L12 FePt$_{3}$(111) slab / RPBE (remark: on (111), nearest to Pt) / barrier to splitting gaseous H2 in RPBE 0.18 eV / transition-state energy for splitting H2 in RPBE 0.18 eV
ReRu6Ga5 (space group Cmmm), (010) surface / RPBE (remark: on (010), nearest to Ru) / barrier to splitting gaseous H2 in RPBE 0.08 eV / barrier to splitting adsorbed H2 in RPBE 0.03 eV / transition-state energy for splitting H2 in RPBE -0.43 eV / energy of H2's fragments side by side in RPBE -0.46 eV
tetragonal LaIrSi$_{3}$(100) slab (space group I4mm) / RPBE (remark: on (100), nearest to Ir) / barrier to splitting gaseous H2 in RPBE 0.19 eV / transition-state energy for splitting H2 in RPBE 0.19 eV / energy of H2's fragments side by side in RPBE -0.36 eV
orthorhombic Sc$_{3}$TaN$_{4}$(201) slab (space group Cmmm) / RPBE (remark: on (201), next to N and Ta) / barrier to splitting gaseous H2 in RPBE 0.796 eV / transition-state energy for splitting H2 in RPBE 0.80 eV / energy of H2's fragments side by side in RPBE 0.40 eV